## WMoS₂Se₂, two-dimensional structure
PBE results
CBM depth below vacuum: 4.0 eV

## bismuth chloride BiCl₃, two-dimensional structure
PBE results
CBM depth below vacuum: 4.0 eV

## platinum selenide PtSe₂, two-dimensional structure
r2SCAN results
CBM depth below vacuum: 4.4 eV

## hafnium zirconium sulfide HfZrS₄, two-dimensional structure, +3% biaxial strain in its plane
PBE0@PBE results
CBM depth below vacuum: 4.2 eV

## Sn₂S₃Se, two-dimensional structure
PBE results
remark: doubtful
CBM depth below vacuum: 5.5 eV

## MoSSe, sheet
PBEsol results
remark: doubtful
CBM depth below vacuum: 3.6 eV

## BiSbSe₂Te, two-dimensional structure
HSE03 results
CBM depth below vacuum: 4.6 eV

## Bi₃SbTe₆, two-dimensional structure
HSE06@PBE results
CBM depth below vacuum: 4.3 eV